DFT results

At the r2SCAN level, the As2Ni2Tb(0 0 1) surface [Pnma] (remark: on (001), nearest to Ni and Tb) shows a dissociative chemisorption energy of CH4 with fragments on neighbouring sites at the r²SCAN level of 0.54 eV.